Q: What does RPBE give for ordered NiGe₀.₅Si₀.₅ (P2₁) (biaxial ε∥ = +1%, (001) plane)?
A: The density of states within about 0.2 eV of the Fermi level is 0.361 states/eV per atom.

Q: What does PBE give for Pd₅Ca (P6/mmm) (ε_biax = +1.6% in the (0001) plane, all other strains zero)?
A: The density of states within about 0.2 eV of the Fermi level is 0.973 states/eV per atom, the energy relative to the unstrained cell is 7.057 meV/atom and the mean in-plane stress, positive in tension is 3.596 GPa.

Q: What does r2SCAN give for MoSiC₂ (P3m1) (under 4 GPa pressure)?
A: The density of states within about 0.2 eV of the Fermi level is 0.427 states/eV per atom.

Task: estimate the PBE result for Al₂Ti₅C₃ MAX phase.
Answer: density of states within about 0.2 eV of the Fermi level 0.343 states/eV per atom

Q: What does PBE give for layered perovskite distrontium ruthenate (I4/mmm) (ε_biax = +1.6% in the (001) plane, all other strains zero)?
A: The density of states within about 0.2 eV of the Fermi level is 0.511 states/eV per atom, the spin polarisation near the Fermi level is 10.52 %, the largest spin moment on one atom is 0.642 μB, the energy relative to the unstrained cell is 6.573 meV/atom and the mean in-plane stress, positive in tension is 4.139 GPa.

Task: estimate the PW91 result for ZnPdBaAs₂ (C2/m).
Answer: density of states within about 0.2 eV of the Fermi level 0.458 states/eV per atom

Q: What does PBE give for SnHfS₄ (Cmmm) (under 0.5 GPa pressure)?
A: The density of states within about 0.2 eV of the Fermi level is 0.072 states/eV per atom.

Q: What does PBEsol give for Ag₂Cl₃ (R3̄c)?
A: The density of states within about 0.2 eV of the Fermi level is 1.111 states/eV per atom.

Task: estimate the PBE result for MnW₂B₂ (P4/mbm).
Answer: density of states within about 0.2 eV of the Fermi level 0.463 states/eV per atom, spin polarisation near the Fermi level 10.55 % and largest spin moment on one atom 1.742 μB

Task: estimate the r2SCAN result for NbTaS₅ (Amm2).
Answer: density of states within about 0.2 eV of the Fermi level 0.538 states/eV per atom

Q: What does r2SCAN give for Mg₃B₅C (Amm2)?
A: The density of states within about 0.2 eV of the Fermi level is 0.140 states/eV per atom.

Q: What does r2SCAN give for Sn₄Pt (Ccce) (biaxial ε∥ = +1%, (001) plane)?
A: The density of states within about 0.2 eV of the Fermi level is 0.315 states/eV per atom and the mean in-plane stress, positive in tension is 1.203 GPa.

Task: estimate the WC result for Ag₃BO₃ (silver orthoborate) (R32).
Answer: density of states within about 0.2 eV of the Fermi level 0.233 states/eV per atom

Q: What does PBEsol give for CuTa (R3̄m) (biaxial ε∥ = +0.75%, (0001) plane)?
A: The density of states within about 0.2 eV of the Fermi level is 0.760 states/eV per atom, the mean Fermi velocity is 5.314 10⁵ m/s and the mean in-plane stress, positive in tension is 2.641 GPa.

Task: estimate the PBEsol result for Ti₅C₂N₃ (R3̄m) (ε_biax = -3% in the (0001) plane, all other strains zero).
Answer: density of states within about 0.2 eV of the Fermi level 0.302 states/eV per atom, energy relative to the unstrained cell 40.62 meV/atom and mean in-plane stress, positive in tension -24.06 GPa

Q: What does PBEsol give for ThSbSe (P4/nmm)?
A: The density of states within about 0.2 eV of the Fermi level is 0.430 states/eV per atom, the shear modulus (Hill average) is 40.25 GPa, the Young's modulus (Hill average) is 104.7 GPa, the elastic constant C11 is 128.6 GPa, the elastic constant C12 is 89.28 GPa and the elastic constant C13 is 49.68 GPa.

Q: What does r2SCAN give for GaIr₂As (P6̄m2)?
A: The density of states within about 0.2 eV of the Fermi level is 0.359 states/eV per atom and the mean Fermi velocity is 7.942 10⁵ m/s.

Task: estimate the PBE result for Ni₂RuSi₆ (P3̄m1).
Answer: density of states within about 0.2 eV of the Fermi level 0.255 states/eV per atom

Task: estimate the PBE result for an isolated sheet of CuTe (copper monotelluride) (in-plane εxx = εyy = +1.5%).
Answer: density of states within about 0.2 eV of the Fermi level 0.377 states/eV per atom and mean in-plane stress, positive in tension 0.843 N/m

Task: estimate the rev-vdW-DF2 result for GeAs₂CS₅ (P3m1).
Answer: density of states within about 0.2 eV of the Fermi level 0.455 states/eV per atom

Task: estimate the LDA result for TiSSe (P3̄m1) (using the SnSSe cell parameters) (remark: doubtful).
Answer: density of states within about 0.2 eV of the Fermi level 0.252 states/eV per atom

Q: What does PBE give for CoBe (Pm3̄m)?
A: The density of states within about 0.2 eV of the Fermi level is 0.942 states/eV per atom, the mean Fermi velocity is 3.484 10⁵ m/s, the spin polarisation near the Fermi level is -54.35 %, the shear modulus (Hill average) is 119.5 GPa, the Young's modulus (Hill average) is 298.4 GPa and the elastic constant C11 is 313.0 GPa.

Q: What does revPBE give for BaCu (P63/mmc)?
A: The density of states within about 0.2 eV of the Fermi level is 0.618 states/eV per atom.

Q: What does WC give for WRuN₂ (P4/mmm) (using the ZrWN₂ cell parameters)?
A: The density of states within about 0.2 eV of the Fermi level is 0.875 states/eV per atom and the mean Fermi velocity is 3.344 10⁵ m/s.